DFT-r2SCAN run on triclinic Sr₄O₂(SO₄)S (P1) finished: net magnetic moment μ = 0.00 μB per atom
DFT-r2SCAN run on rhombohedral BaAlRhO₄ (R3̄) finished: calculated density = 5.24 g/cm^3, E_compound − E_competing phases = 110 meV per atom, cohesive energy per atom = 5.55 eV per atom
DFT-r2SCAN run on Ti2Si (I4/mcm) finished: B0 = 149 GPa
r2SCAN+rVV10 run on monoclinic NbCo₂CdP₃ (Pm) finished: net magnetic moment μ = 0.00 μB per atom
DFT-r2SCAN run on trigonal YMnScAlO₆ (P31m) finished: elastic shear modulus = 89 GPa, Young's modulus E = 230 GPa
DFT-r2SCAN run on La2NbO4 (Cm) finished: ΔHf = -3.21 eV per atom
DFT-r2SCAN run on hexagonal VNiSi (213̄1) (P6̄2m) finished: specific surface energy = 2.58 J/m^2
r2SCAN+rVV10 run on triclinic Sc₂TaS₅ (P1̄) finished: mean atomic volume = 21.0 Å3/atom
DFT-r2SCAN run on rhombohedral MgAl₂SiO₆ (R3̄) finished: ΔHf = -3.05 eV per atom
DFT-r2SCAN run on TiGe5 (P21/m) finished: calculated density = 5.60 g/cm^3, E_compound − E_competing phases = 73 meV per atom, cohesive energy per atom = 4.16 eV per atom, electronic density of states at the Fermi level N(EF) = 0.16 per eV per atom
DFT-r2SCAN run on monoclinic MnPdGe₂ (C2/m) finished: ΔHf = -0.20 eV per atom
r2SCAN+U+rVV10 run on hexagonal MoBr₃ (P6₃/mcm) finished: net magnetic moment μ = 0.00 μB per atom
DFT-PBEsol run on orthorhombic Hf₂Co₂H (Cmce) finished: ΔHf = -0.40 eV per atom
r2SCAN+U run on monoclinic Mn₂IrO₆ (P2₁/c) finished: net magnetic moment μ = 0.00 μB per atom
DFT-r2SCAN run on monoclinic Zn₂HfGeO₆ (P2₁/c) finished: ΔHf = -2.31 eV per atom
DFT-PBEsol run on LiNiPd2 (P4/mmm), (111) surface finished: specific surface energy = 1.60 J/m^2
DFT-r2SCAN run on trigonal La₃Hf₄N₃ (P312) (remark: the magnetic order is undecided) finished: net magnetic moment μ = 0.02 μB per atom
r2SCAN+rVV10 run on trigonal In₂HfGeTe₆ (P3) finished: mean atomic volume = 32.3 Å3/atom
r2SCAN+rVV10 run on trigonal CuPtMo₂S₆ (P312) finished: ΔHf = -0.62 eV per atom
r2SCAN+rVV10 run on triclinic Te₂S₃ (P1) finished: mean atomic volume = 29.8 Å3/atom
r2SCAN+rVV10 run on hexagonal Na₂ZnSn (P6₃/mmc) finished: calculated density = 3.90 g/cm^3, E_compound − E_competing phases = -12 meV per atom, cohesive energy per atom = 2.08 eV per atom, electronic density of states at the Fermi level N(EF) = 0.08 per eV per atom
DFT-HSE06 run on monoclinic Cs₃Au₃Bi₂ (C2/c) finished: theoretical smallest direct band-gap energy Eg,dir = 1.72 eV, theoretical SOC-corrected band gap = 1.50 eV
r2SCAN+DMFT at 600 K with a fixed double counting, paramagnetic run on Mn3Fe3Si2B (P-62m), double counting: fixed, bands: r2scan, kelvin: 600 finished: charge gap of the paramagnetic DMFT solution = 0.0 eV, long-time μ_loc (DMFT) = 1.45 Bohr magnetons, DMFT instantaneous local magnetic moment = 2.35 Bohr magnetons
DFT-HSE06 run on tetragonal Rb₂TlInO₄ (I4̄) finished: theoretical smallest direct band-gap energy Eg,dir = 2.34 eV, theoretical SOC-corrected band gap = 2.34 eV
spin-polarised G0W0 from r2SCAN run on double perovskite Ca₂FeSbO₆ finished: G0W0 quasiparticle energy of the lowest unoccupied d level measured from EC (r2SCAN start) = 0.00 eV
DFT-r2SCAN run on tetragonal PtHg (001) (P4/n) finished: specific surface energy = 0.75 J/m^2
r2SCAN+rVV10 run on trigonal ScIn₅S₄ (P3m1) finished: calculated density = 4.96 g/cm^3, E_compound − E_competing phases = 113 meV per atom, cohesive energy per atom = 3.77 eV per atom, electronic density of states at the Fermi level N(EF) = 0.25 per eV per atom
DFT-r2SCAN run on monoclinic Cu₃GaO₆ (P2₁/c) finished: ΔHf = -0.93 eV per atom
DFT-r2SCAN run on orthorhombic YFe₅P₃ (Pnma) finished: B0 = 127 GPa
r2SCAN+rVV10 run on monoclinic YSbSe₄ (P2₁/m) finished: ΔHf = -1.01 eV per atom
r2SCAN+rVV10 run on trigonal Ni₂TeS₂ (P3) finished: ΔHf = -0.39 eV per atom
DFT-r2SCAN run on rhombohedral CaVO₂ (R3̄m) finished: theoretical band gap = 1.96 eV